Calculated properties

compound & system & theory & remark & result \\
\hline
Si(100)-(2×1) passivated with one F per dimer atom (two per dimer) & etch step (*Ge)2SiF2 + HF(g) → (*Ge)SiF3 + *GeH (HF breaking the Si-Ge back bond; once the site has reacted with 1 F2; Ge in place of two of the site's Si neighbours), 1.18 nm² supercell & HSE06-D3(BJ)//r2SCAN+rVV10 & not checked against measurements & initial-state adsorption energy E_ads (negative values indicate binding) -0.25 eV; reaction energy referenced to the separated reactants -0.91 eV \\
clean Si0.75Ge0.25(001)-(2×1) strained to Si (−1.0%) & reaction AsH3(g) → AsH2* + H* (dissociative adsorption) at the two atoms of one dimer (bare Ge and bare Ge), 2.36 nm² supercell & rev-vdW-DF2//r2SCAN+rVV10 & not checked against measurements; one random arrangement of the alloy; the adsorbed state is at another site & binding energy before reaction (negative if bound) -0.80 eV \\
α-cristobalite SiO2(101) with 4.9 single silanols per nm² & reaction O-SiMe3* + O3 → O-SiMe2(CH2-OOOH)* (oxidant's insertion; following O-H* + SiMe3(NMe2) → O-SiMe3* + HNMe2; the grafted Si is bonded to one O of the surface), 1.63 nm² cell & rev-vdW-DF2//r2SCAN+rVV10 & not checked against measurements & binding energy before reaction (negative if bound) -0.28 eV; energy of reaction, from isolated reactants to product -1.77 eV; E(product, best site found) − E(separated reactants) -1.91 eV \\
H-terminated Ge(110) (one H per surface Ge atom) & etch step (*Ge)(*GeH)2GeH + H2O(g) → (*GeH)2GeH(OH) + *GeH (H2O breaking the Ge-Ge back bond), cell area 1.36 nm² & RPBE//r2SCAN+rVV10 & not checked against measurements & binding energy of the reactant to the surface (negative if bound) 0.04 eV; ΔE_rxn from isolated reactants to product 0.82 eV \\
H-terminated Si0.5Ge0.5(100)-(2×1) surface with one H per dimer atom & etch step (*Ge)2(*SiH)GeH + HCl(g) → (*Ge)2(*SiH)GeCl + H2(g) (HCl replacing H), 1.22 nm² supercell & ωB97M-V//r2SCAN+rVV10 & not checked against measurements; one random arrangement of the alloy & initial-state adsorption energy E_ads (negative values indicate binding) -0.21 eV; energy of the separated products relative to the separated reactants -0.62 eV; reaction energy from the separated reactants to the adsorbed products, before desorption -0.68 eV; energy change on desorption of the gaseous product 0.06 eV \\
4H-polytype SiC(11-20) otherwise covered by H & reaction PH3(g) → PH2* + H* (dissociative adsorption; PH2 goes to the Si atom and H to the C atom) at two bonded surface atoms (bare Si and bare C), 1.07 nm² supercell & rev-vdW-DF2//r2SCAN+rVV10 & not checked against measurements & binding energy before reaction (negative if bound) -0.80 eV; energy of reaction, from isolated reactants to product -2.88 eV \\
fluorinated bixbyite In2O3(111) surface with 3.4 bridging F/nm² & etch step HCl(g) → Cl (on 3 In) + H (on 1 O) (HCl splitting its H-Cl bond, starting over In and O), cell area 1.78 nm² & HSE06-D3(BJ)//r2SCAN+rVV10 & not checked against measurements & binding energy of the reactant to the surface (negative if bound) -0.43 eV; ΔE_rxn from isolated reactants to product -1.72 eV \\
amorphous Si2N2O with 1.7 NH2, 3.4 OH and 3.4 NH per nm² & etch step (*NH)(*O)SiF2 + HF(g) → (*O)SiF3···*NH2 (HF adding across the Si-N back bond; once the site has reacted with 1 HF), at the Si that starts bonded to F at 1.58, F at 1.60, O at 1.62 and N at 1.68 Å, 1.18 nm² cell & RPBE//r2SCAN+rVV10 & not checked against measurements; one patch of a glass that a learned potential made; one site of one small amorphous model; the surface is metastable, as it has a lower form & binding energy of the reactant to the surface (negative if bound) -0.45 eV; E(product) − E(separated reactants) at the best site found 0.03 eV \\
clean GaN(0001)-(2×2) with Ga adatoms & reaction CH4(g) → CH3* + H* (dissociative adsorption; CH3 goes to the Ga rest atom and H to the Ga adatom) at an adatom and the nearest rest atom (bare Ga and bare Ga), 1.05 nm² supercell & HSE06-D3(BJ)//r2SCAN+rVV10 & not checked against measurements & binding energy before reaction (negative if bound) -0.25 eV; energy of reaction, from isolated reactants to product -0.97 eV \\
bare hexagonal La2O3(0001) & reaction MoO2Cl2 → MoO2Cl* + Cl* (dissociative adsorption), 1.20 nm² supercell & HSE06-D3(BJ)//r2SCAN+rVV10 & not checked against measurements & binding energy before reaction (negative if bound) -2.84 eV; energy of reaction, from isolated reactants to product -3.54 eV \\
fluorinated monoclinic HfO2(-111), with 18.3 F per nm² & ligand transfer F* + Al(CH3)3 → CH3* + AlF(CH3)2, which hands CH3 to a top Hf atom (originally bonded to 5 F and 3 O), 1.31 nm² cell & RPBE//r2SCAN+rVV10 & not checked against measurements; the starting site has a lower form; the surface is metastable, as it has a lower form & initial-state adsorption energy E_ads (negative values indicate binding) 0.10 eV; energy of the separated products relative to the separated reactants 0.39 eV; reaction energy from the separated reactants to the adsorbed products, before desorption -0.78 eV; energy change on desorption of the gaseous product 1.17 eV \\
β-Si3N4(0001) with 6.0 NH2 and 6.0 NH per nm² & reaction N-H* + SiPh(OMe)3 → N-SiPh(OMe)2* + MeOH (first ligand exchange), 1.50 nm² cell & r2SCAN+rVV10 & not checked against measurements & binding energy before reaction (negative if bound) -0.75 eV; reaction energy with both reactants and products at infinite separation -0.14 eV; ΔE_rxn from the separated reactants to the separated products, at the most favourable site found -0.21 eV; reaction energy from separated reactants to adsorbed products, before desorption -0.61 eV; ΔE_des of the gaseous product 0.47 eV \\
H-covered Ge(001)-2×1 & reaction SiCl2(g) + H* → SiHCl2* (insertion in a surface bond) at a surface Sn atom next to Ge, 2.56 nm² supercell & r2SCAN+rVV10 & not checked against measurements & binding energy before reaction (negative if bound) -0.83 eV; energy of reaction, from isolated reactants to product -2.22 eV \\
clean SnO2(110) (rutile) & ligand transfer O* + Hacac → O-H* + acac*, which hands acac to a top Sn atom (originally bonded to 5 O), 1.29 nm² supercell & HSE06-D3(BJ)//r2SCAN+rVV10 & not checked against measurements; sensitive to the slab's thickness & initial-state adsorption energy E_ads (negative values indicate binding) -2.09 eV; reaction energy referenced to the separated reactants -3.16 eV \\
bare (0001) surface of α-Al2O3 & reaction HfCl4 → HfCl3* + Cl* (dissociative adsorption), 1.37 nm² supercell & ωB97M-V//r2SCAN+rVV10 & not checked against measurements & binding energy before reaction (negative if bound) -4.48 eV; energy of reaction, from isolated reactants to product -4.19 eV; E(product, best site found) − E(separated reactants) -4.57 eV \\
clean Si(001)-(2×1) with a single substitutional Sn in the top layer, at the nearest equivalent site not directly bonded to the reaction site & reaction AsH3(g) → AsH2* + H* (dissociative adsorption) at the two atoms of one dimer (bare Si and bare Si), 2.36 nm² supercell & r2SCAN+rVV10 & not checked against measurements; the adsorbed state is at another site & binding energy before reaction (negative if bound) -1.00 eV \\
pristine amorphous InGaZnO4 & etch step CF4(g) → CF3 (on 1 O) + F (on 1 Ga and 1 Zn) (CF4 breaking its C-F bond), cell area 1.16 nm² & HSE06-D3(BJ)//r2SCAN+rVV10 & not checked against measurements; one patch of a glass that a learned potential made & binding energy of the reactant to the surface (negative if bound) -0.28 eV; ΔE_rxn from isolated reactants to product -1.57 eV \\
otherwise clean GaAs(001)-c(4×4)α & reaction H2(g) + CH3* → H* + CH4(g) (exchange with a surface group; the molecule's H atom bonds to the surface group's C atom, and the rest of the molecule stays on the surface) at a surface Ga atom, a neighbouring As bears H, the dimer is the middle one of its block, 1.28 nm² cell & RPBE//r2SCAN+rVV10 & not checked against measurements & binding energy before reaction (negative if bound) -0.01 eV; reaction energy with both reactants and products at infinite separation -0.41 eV; reaction energy from separated reactants to adsorbed products, before desorption -0.33 eV; ΔE_des of the gaseous product -0.08 eV \\
AlOF in the amorphous phase & ligand transfer F* + SiCl4 → Cl* + SiFCl3, which hands Cl to a top Al atom (originally bonded to 4 F and 2 O), 1.39 nm² supercell & rev-vdW-DF2//r2SCAN+rVV10 & not checked against measurements; one site of one small amorphous model; the starting site has a lower form & initial-state adsorption energy E_ads (negative values indicate binding) -0.41 eV; energy of the separated products relative to the separated reactants -0.16 eV; reaction energy from the separated reactants to the adsorbed products, before desorption -0.72 eV; energy change on desorption of the gaseous product 0.57 eV \\
uncovered monoclinic ZrO2 (-111) & etch step NF3(g) → 2 F (each on 1 Zr) + F (on 2 Zr) + N (on 1 O), which forms NO, where the NO is held as a cation (NF3 breaking its N-F bond), 1.33 nm² supercell & HSE06-D3(BJ)//r2SCAN+rVV10 & not checked against measurements & initial-state adsorption energy E_ads (negative values indicate binding) -0.38 eV; reaction energy referenced to the separated reactants -5.11 eV \\
vicinal 4H-SiC(000-1) surface with bilayer steps and H termination & reaction Cl(g) + H* → HCl(g) (abstraction by a radical) at a surface Si atom at a step's edge, 2.62 nm² supercell & HSE06-D3(BJ)//r2SCAN+rVV10 & not checked against measurements; a carrier lies partly on the slab's underside; the surface has already gained unpaired spins & binding energy before reaction (negative if bound) -1.19 eV \\
(100)-oriented β-ZrF4 surface & ligand transfer F* + GeCl4 → Cl* + GeFCl3, which hands Cl to a top Zr atom (originally bonded to 6 F), 1.54 nm² supercell & r2SCAN+rVV10 & not checked against measurements & initial-state adsorption energy E_ads (negative values indicate binding) -0.59 eV; energy of the separated products relative to the separated reactants 0.33 eV; reaction energy from the separated reactants to the adsorbed products, before desorption -0.34 eV; energy change on desorption of the gaseous product 0.67 eV \\
TiO2(110) (rutile, fluorinated, terminal F: 5.2 nm⁻², bridging F: 5.2 nm⁻²) & etch step *TiF2 + HCl(g) → *TiF2-Cl + H (on 1 O) (HCl splitting its H-Cl bond), reactant geometry around one Ti of the site: r(Ti-O) = 1.86, 1.90, 1.90, 2.02 Å, r(Ti-F) = 1.97, 1.97 Å, in-plane cell area 1.15 nm² & RPBE//r2SCAN+rVV10 & not checked against measurements; sensitive to the slab's thickness; the surface is metastable, as it has a lower form & initial-state adsorption energy E_ads (negative values indicate binding) 0.06 eV \\